{"formula": "MgV₂O₆ (201) covered by hexagonal MoTe₂ (0001)", "xc": "r2SCAN+rVV10", "work of separation [J/m²]": 0.31, "shortest distance across [Å]": 3.04, "interface dipole [eV]": -1.25}
{"formula": "I4/mmm Pt2Si(100) on C2/c Nb2O5(001)", "xc": "r2SCAN+rVV10", "remark": "this method failed a lab check: work of separation", "work of separation [J/m²]": 0.64}